We ran MACE-MPA-0 (machine-learned potential) on In3As2Sb in Cmc21 (remark: without LO-TO splitting) and found that its highest zone-center phonon frequency is 209 cm⁻¹.
When AuInSTe in Cm is calculated with PET-OMat-S (machine-learned potential), the volume is 30.2 Å³ per atom.
When neutral rhodium on the bismuth site (RhBi) in intermetallic La$_5$Rh$_2$Bi in Fmmm (32-atom cell) is calculated with r²SCAN, the mean outward shift of the defect site's first shell of neighbours is -0.147 Å and the largest shift of a host atom is 0.332 Å.
We ran HSE06 on the (100) surface of strontium gallium aluminum sulfide SrGaAlS$_4$ in P4/nbm (11.0 Å film) and found that its surface energy is 0.23 J/m².
When the (001) surface of intermetallic Au$_5$Ag$_6$Sn in Immm (12.3 Å film) is calculated with PET-MAD-S 1.6 (machine-learned potential), the surface energy is 1.06 J/m².
When a film, in (001) orientation, of scandium aluminum nitride ScAlN$_2$ (about 8 Å thick ({100} on the underlying cubic axes), with In for the outermost Sc) is calculated with GGA-PBEsol, the ionization potential is 3.24 eV.
We ran HISS on a neutral oxygen vacancy (VO) (site 1 of 3) in BaNbP$_2$O$_8$ in C2/m (36-atom cell) and found that its density of states within about 0.4 eV of the Fermi level is 0.144 states/eV per atom.
We ran HSE06 on the scandium nickel antimonide ScNi$_2$Sb in P6$_3$/mmc and found that its calculated band gap is 0.00 eV.
When a neutral P vacancy (site 4 of 5) in Ga5Al2P5As2 in Cm (28-atom cell) is calculated with HSE06, the calculated widest gap near the Fermi level is 0.878 eV and the calculated gap between filled and empty levels is 0.000 eV.
When the (100) surface of yttrium palladium silicide YPd$_7$Si$_2$ in I4/mmm (6.0 Å film) is calculated with r²SCAN+D3(BJ) (remark: doubtful: it includes the strain energy of another functional's geometry), the surface energy is 1.93 J/m².
When the scandium aluminum nitride ScAl$_5$N$_6$ in P$\bar{4}$m2 is calculated with DD-RSH-CAM, the calculated widest gap near the Fermi level is 4.669 eV and the calculated gap between filled and empty levels is 4.669 eV.
When WNiRu3 in Cm is calculated with PET-OMat-S (machine-learned potential), the volume is 13.7 Å³ per atom.